zinc-blende InSb (space group F-43m), C on In's site by HSE (remark: this charge state isn't settled) => closest carbon–antimony distance, charge state +1 2.31 Å, off-centre displacement of the C atom at charge +1 0.05 Å